## initially bare m-WO3(001) at an oxygen replacement density of 0.9 nm⁻², with 2 Br taking the place of each O, lateral cell area of 1.08 nm²
rev-vdW-DF2//r2SCAN+rVV10 results
shift of the vacuum level from the unmodified surface (against the potential deep in the slab): 0.10 eV

## silicon, nearest-neighbor B_Si–Mn_i pair, net charge 0, Cs with pseudo-C3v symmetry
DFT (r2SCAN) results
mean distance from B to 4 Si neighbours (for the defect's B, 64-site cell, one k-point): 2.137 Å
net spin moment: 4 μB

## hexagonal lanthanum oxide, nearest-neighbor Y_La–O_i pair, O site (4 × La, 2.37–2.45 Å), q = -2
DFT (r2SCAN) results
remark: such values missed their lab check
initial-state O 1s binding-energy shift from the perfect crystal (one atom 4.4 Å from the defect's centre, the higher in value of 2 sorts there): -0.12 eV
initial-state O 1s binding-energy shift from the perfect crystal (one atom 5.0 Å from the defect's centre): -0.13 eV
initial-state O 1s binding-energy shift from the perfect crystal (one atom 5.1 Å from the defect's centre): -0.13 eV
initial-state O 1s binding-energy shift from the perfect crystal (one atom 6.2 Å from the defect's centre): -0.16 eV

## rutile (titanium dioxide), Ru_Ti center, net charge +2, spin quantum number 1, approx. C2 local symmetry
hybrid DFT (HSE06) results
net spin on all the O atoms: 0.58 electrons
net spin on all the Ru atoms: 1.39 electrons
net spin on all the Ti atoms: 0.04 electrons

## GaP (F-43m) with Si on 3.12% of the P sites (7.7×10²⁰ cm⁻³), periodic array of neutral dopants, at the undoped r2SCAN lattice, no spin-orbit coupling
HSE06 on r2SCAN geometries results
remark: not checked against measurements
Fermi level below the valence band edge: 0.200 eV
Fermi level below the conduction band edge: 2.310 eV

## (101) facet of SiO2 in the α-cristobalite phase capped with 4.9 F per nm², C atom (bonded to 3 H and N; C-N 1.45 Å; one of 3 alike) of intact adsorbed Hf(NEtMe)4, adsorption density 0.61 nm⁻²
PBEsol ΔSCF on r2SCAN+rVV10 geometries results
remark: its lab check passed, but had no case like this
core-level C 1s binding energy (from the vacuum level of the adsorbate-free surface, calibrated to one measured line): 291.11 eV

## galena (lead sulfide), Bi_Pb center, dopant-favourable growth limit, (Δμ_Bi, Δμ_Pb) = (0, -0.58) eV with respect to the elements
r2SCAN+rVV10 with HSE06 band edges results
remark: not checked against measurements
formation energy with Fermi level at valence band top (charge +1): -0.38 eV
formation energy with Fermi level in mid gap: 0.02 eV

## otherwise hydrogen-covered germanium (001)-(2×1) surface, reaction I* + H* → HI(g) (recombinative desorption) at the two atoms of one dimer (Ge-I and Sn-H), 2.56 nm² slab cell
HSE06-D3(BJ)//r2SCAN+rVV10 results
remark: r2SCAN+rVV10 missed its lab check on barriers
activation barrier: 1.60 eV
reverse barrier (from the adsorbed products): 0.02 eV
overall barrier (largest rise from any state to a later one, desorption included): 2.14 eV

## gas-phase oxygen transfer Ru(cymene) + N2O → RuO(cymene) + N2, cymene: p-cymene
ωB97X-D3(BJ) results
N-O distance (reacting bond in the second reactant): 1.18 Å
N-O Mayer bond order (reacting bond in the second reactant): 1.74
Hirshfeld charge on the N at the reaction site in the second reactant: 0.22 e

## H-capped Ge(111) (every first-layer Ge bearing a single H), ordered monolayer of the alkene C12H7F17 (Ge-H* + R-CH=CH2 → Ge-CH2CH2R*, R = 1H,1H,2H,2H-perfluorodecyl), molecular coverage 3.61 nm⁻², 2 per periodic cell
r2SCAN+rVV10 on rev-vdW-DF2 geometries results
remark: this kind of calculation missed its lab check; such changes were mostly too negative
change in work function on coating (the step in the vacuum level, with no band bending): 1.00 eV

## amorphous In-Ga oxide (In:Ga = 1:5), Ga atom (bonded to 5 O; to 4 O without the defect; 2.46 Å from the defect) at interstitial H (charge -1; as H on metal; nearest metals In at 1.8 Å, Ga at 2.5 Å, Ga at 2.7 Å, Ga at 2.9 Å and Ga at 3.0 Å)
DFT (r2SCAN) results
remark: not checked against measurements; a learned potential made the glass; usually not the lowest form at this charge; without the cell's charged background, about 0.2 eV higher per unit of positive charge; with the core hole its sign may differ
initial-state Ga 1s binding-energy shift (relative to its element's mean in the defect-free film): -0.36 eV
initial-state Ga 1s binding-energy shift (relative to the same atom without the defect): -0.03 eV

## amorphous indium-gallium oxide (3:1 In:Ga), O atom (bonded to 4 In; 2.42 Å from the defect) at an O vacancy (charge +2; the missing O was bonded to 4 In; nearest metals In at 2.2 Å, In at 2.4 Å, In at 2.7 Å, In at 2.7 Å and In at 3.3 Å)
DFT (r2SCAN) results
remark: not checked against measurements; a learned potential made the glass; includes a lasting rearrangement of the glass; without the cell's charged background, about 0.2 eV higher per unit of positive charge; with the core hole its sign may differ
initial-state O 1s binding-energy shift (relative to its element's mean in the defect-free film): 0.32 eV
initial-state O 1s binding-energy shift (relative to the same atom without the defect): 0.52 eV

## rupture of the Si–N bond of Si(NHSiH3)(OH)2-NHSiH3 (a molecular model of silicon nitride) by the HF2⁻ anion together with the NH4⁺ cation in water, 3 additional explicit water molecules, 1 M preassociated etchant, associative pathway
ωB97M-V/C-PCM//B3LYP-D4 results
remark: this method missed its lab check; ωB97M-V's Si-N barriers are far below those from measured etch rates
Gibbs energy barrier at 25 °C (largest rise from the reactants or any minimum reached first): 56.3 kJ/mol
log10 of the Eyring rate per bond in s⁻¹ (25 °C, 1 mol/L of preassociated etchant): 2.9

## amorphous ZnSnO3, reaction Zn-O + HF → Zn-F + H-O of one molecule with one Zn-O bond, at one 2 Å bond picked for a low transition state and for a low product, with the attacked Zn bonded to 4 O, and the leaving O to 1 Zn and 2 Sn at angles of 102° and 117° to the bond
r2SCAN+rVV10 results
remark: this method missed its lab check on reaction energies; a learned potential made the glass; other bonds change too; the search is unsure in glasses with a metal; the molecule falls apart with no barrier; the attacked bond doesn't fully break; includes a lasting rearrangement of the glass
reaction energy (from the free gas and the empty glass, negative if favourable): -1.72 eV

## monoclinic zirconia (P21/c), Se_O center, O site in a shell of 3 Zr, mean radius 2.09 Å, charge states +4 and +3 with net moments of 0 μB and 1 μB respectively, the +4 state being metastable
HISS results
remark: it has rearranged away from the named sites; one charge is never the lowest (negative U); the host also self-traps holes; such barriers missed their lab check, and real ones can be far lower
classical capture barrier from the configuration-coordinate curves (hole capture at charge +3): 0.03 eV
Marcus capture barrier (hole capture at charge +3): 0.06 eV

## amorphous indium-gallium oxide (1:2 In:Ga), O atom (bonded to 1 In and 2 Ga at 1.83 to 2.07 Å), defect-free, melt-quenched sample 7
HSE06 on r2SCAN geometries results
remark: such values missed their lab check; a learned potential made the glass
quadrupole coupling C_Q of ¹⁷O: 6.16 MHz